La3Mg3Ru2 (C2/m) by r²SCAN -> formation energy per atom -0.20 eV/atom